DFT results

Cd2Zn3S2Se3 in Imm2 (+1% biaxial strain in the (001) plane) was studied in Stillinger-Weber (force field), where its strain-induced change in total energy equals 1.542 meV/atom and its mean in-plane stress σ_∥ (positive = tensile) equals 1.058 GPa.